Calculations on Mn2AgAl3 (P4/mmm, tetragonal) (-4.5% uniaxial strain parallel to [001]) with DFT-PBEsol yield a density of electronic states g(E) within roughly 0.2 eV on either side of the Fermi level of 0.595 states/eV per atom, a spin polarization around the Fermi energy of -43.26 %, a largest local spin magnetic moment μ_spin of 1.901 μ_B, a MAE (positive for easy axis) of 0.085 meV/atom, a MCA energy density (+ easy axis, − easy plane) of 1.001 MJ/m³ and an element-resolved orbital moment for the most magnetic element of 0.032 μ_B.
With DFT-PBEsol, we obtain for ZnCd2S2Se (I4mm, tetragonal) a density of electronic states g(E) within roughly 0.2 eV on either side of the Fermi level of 0.174 states/eV per atom.